Computed values

## Li2Hg2TeO6 (C2/m)
DFT-r2SCAN results
volume: 13.3 Å³/atom

## YHfAs2 (R-3m)
DFT-r2SCAN results
volume: 21.9 Å³/atom